compound	system	method	remark	bond length Mo-O [Å]	shortest bond length Mo-Mo [Å]	longest bond length Mo-Mo [Å]	bond length Mo-C (to the adsorbate) [Å]
Mo(110)-(2×1)-O (θ = 1/2, 3-fold hollow sites)	surface Mo atom (bonded to O and 10 Mo, and to C of the adsorbate; 1.1 Å below the adsorbate-free surface's top heavy atom; one of 2 alike) beside reacted HfCp2Me2 (split into C11H13Hf (on O) and CH3 (on Mo)), areal coverage of 0.89 per square nanometer	r2SCAN+rVV10	other products may be lower	2.08	2.63	3.21	2.30